Calculated properties

With DFT-PBE, we obtain for AgBiS₂ (No. 166) a mass density of 7.00 g/cm³, an E_hull (compound itself excluded from the hull) of 23 meV atom⁻¹ and an E_coh per atom of 3.03 eV atom⁻¹. Experimentally, AgBiS2 (phase not stated) has a density of 7.02 g/cm³ (300 K, X-ray density).

Calculations on ScV2B4 (Immm) with DFT-r2SCAN yield a mass density of 4.82 g/cm³, an E_hull (compound itself excluded from the hull) of 88 meV atom⁻¹, an E_coh per atom of 6.27 eV atom⁻¹ and an electronic density of states at the Fermi level N(E_F) of 0.35 per eV per atom.

With r2SCAN+rVV10, we obtain for BrLa₂Ru₂ (No. 38) (NSP calculation) a mass density of 6.90 g/cm³, an E_coh per atom of 5.46 eV atom⁻¹ and an electronic density of states at the Fermi level N(E_F) of 0.635 per eV per atom.

Calculations on FeMo₂O₈Tl (No. 164) with r2SCAN+U yield a mass density of 4.65 g/cm³ and an E_hull (compound itself excluded from the hull) of 8 meV atom⁻¹.

With DFT-r2SCAN, we obtain for TiO2 (Fd-3m) a mass density of 3.63 g/cm³ and an E_coh per atom of 6.57 eV atom⁻¹. As measured, TiO2 (phase not stated) has a cohesive energy of 6.45 eV per atom (heats of formation). As measured, TiO2 (rutile, P42/mnm) has a density of 4.24 g/cm³ (specific gravity).

With DFT-r2SCAN, we obtain for BaF₆Pt (No. 148) a mass density of 6.51 g/cm³, an E_hull (compound itself excluded from the hull) of -207 meV atom⁻¹ and an E_coh per atom of 4.30 eV atom⁻¹.

With DFT-r2SCAN, we obtain for AlLiO₂ (No. 12) a mass density of 3.50 g/cm³, an E_hull (compound itself excluded from the hull) of 19 meV atom⁻¹ and an E_coh per atom of 5.66 eV atom⁻¹. Measurements on AlLiO2 (γ, P41212) find a density of 2.55 g/cm³.

With DFT-r2SCAN, we obtain for Na₂O₆TeTh (No. 4) a mass density of 6.21 g/cm³, an E_hull (compound itself excluded from the hull) of 30 meV atom⁻¹ and an E_coh per atom of 5.06 eV atom⁻¹.

With DFT-PBEsol, we obtain for LiNi2H2 (P-3m1) a mass density of 5.74 g/cm³ and an electronic density of states at the Fermi level N(E_F) of 0.34 per eV per atom.

Calculations on As₂O₆Tl (No. 162) with r2SCAN+rVV10 yield a mass density of 6.63 g/cm³, an E_hull (compound itself excluded from the hull) of -48 meV atom⁻¹ and an E_coh per atom of 4.14 eV atom⁻¹.

With r2SCAN+rVV10, we obtain for I₂MgNi (No. 156) a mass density of 5.31 g/cm³ and an E_coh per atom of 2.89 eV atom⁻¹.

With DFT-r2SCAN, we obtain for In₈IrLu₂ (No. 123) (NSP calculation) a mass density of 9.61 g/cm³, an E_coh per atom of 3.60 eV atom⁻¹ and an electronic density of states at the Fermi level N(E_F) of 0.38 per eV per atom.

With DFT-r2SCAN, we obtain for zircon-type O₄PY a mass density of 4.25 g/cm³, an E_hull (compound itself excluded from the hull) of -193 meV atom⁻¹ and an E_coh per atom of 6.45 eV atom⁻¹. As measured, it has a density of 4.307 g/cm³ (xenotime, 298 K).

With DFT-r2SCAN, we obtain for LaNaO₂ (No. 141) a mass density of 4.90 g/cm³, an E_hull (compound itself excluded from the hull) of -68 meV atom⁻¹ and an E_coh per atom of 5.56 eV atom⁻¹.

With DFT-PBE, we obtain for Ga₂Ni₆Si (No. 189) a mass density of 8.23 g/cm³, an E_hull (compound itself excluded from the hull) of 25 meV atom⁻¹, an E_coh per atom of 4.65 eV atom⁻¹ and an electronic density of states at the Fermi level N(E_F) of 0.64 per eV per atom.

With DFT-PBE, we obtain for HfZrNi (P42/mcm) a mass density of 9.97 g/cm³, an E_hull (compound itself excluded from the hull) of 4 meV atom⁻¹, an E_coh per atom of 6.12 eV atom⁻¹ and an electronic density of states at the Fermi level N(E_F) of 1.03 per eV per atom.